Simulation summary

Task: estimate the DFT (r2SCAN) result for Li2Hg2O2(O2) [No. 2].
Answer: shear elastic modulus 20 GPa and Young's modulus (Y) 54 GPa

Task: estimate the r2SCAN+rVV10 result for Nb3Rh2As2 [No. 139].
Answer: magnetization M 0.00 μB/atom

Q: What does r2SCAN+U give for the (130) facet of NiFe2O4 [No. 74] (remark: may be polar)?
A: The surface energy σ is 1.49 J m-2.

Task: estimate the DFT (r2SCAN) result for ZrCo4Rh5 [No. 83].
Answer: largest atom-resolved magnetic moment 2.21 μ_B, saturation magnetic polarisation Js 0.94 T, spin polarization ratio at the Fermi energy (absolute value) 51 % and magnetic energy difference ΔE = E_other − EFM (lowest-energy other order) 86 meV per magnetic atom

Task: estimate the DFT (r2SCAN) result for the (100) facet of B-phase VO2.
Answer: surface energy σ 0.82 J m-2

Task: estimate the r2SCAN+U result for Pd2ZrO6 [Pca21] (no spin).
Answer: crystallographic density Dx 6.78 g/cm^3

Task: estimate the DFT (r2SCAN) result for the (310) facet of YCo4Si2 [No. 136].
Answer: vacuum work function 3.93 eV

Task: estimate the DFT (r2SCAN) result for Zr5Al3C2 [No. 63] (spin polarisation off).
Answer: average volume per atom 17.3 Å^3/atom

Q: What does r2SCAN+U give for TiNb2O4 [No. 6]?
A: The crystallographic density Dx is 5.92 g/cm^3, the ΔE vs. competing phases is 87 meV per atom and the N(EF) is 0.15 per eV per atom.

Q: What does DFT (r2SCAN) give for LiMgCr6GaC3 [No. 156]?
A: The shear elastic modulus is 46 GPa and the Young's modulus (Y) is 112 GPa.

Task: estimate the r2SCAN+rVV10 result for WSbO5 [No. 4].
Answer: average volume per atom 12.5 Å^3/atom

Q: What does r2SCAN+rVV10 give for LiCoTaS3 [No. 156]?
A: The crystallographic density Dx is 5.89 g/cm^3, the ΔE vs. competing phases is 52 meV per atom and the cohesive energy is 5.12 eV atom⁻¹.